Simulation summary

Compound	Symmetry	Case	Method	Remark	D(E) averaged from about 0.4 eV below to about 0.4 eV above E_F [states/eV per atom]
Sc7P3	P63mc	-	MS-PBEl	-	0.856
Cd3SeTe2	P-3m1	on the lattice of Sn3SeTe2	r²SCAN-L	-	0.405
MgCoNi3O8	R-3m	+1.5% equibiaxial strain in (11-20)	DFT (LDA)	-	0.696
Ga13C2	R-3m	-	DFT-HSE06	-	0.260
Lu2Cu2S5	P42/m	on the lattice of La2Cu2S5	DFT-r2SCAN	-	0.335
cabriite (Pd2CuSn)	-	-	DFT-r2SCAN	-	0.442
In8As3Sb5	C222	with the lattice vectors of In8P3Sb5	DFT-PBEsol	-	0.401
Mo3Si4C7	R3m	at 10 GPa	MS-PBEl	doubtful: the average over energy may be far from the value at the Fermi level itself, and can even change the other way	0.338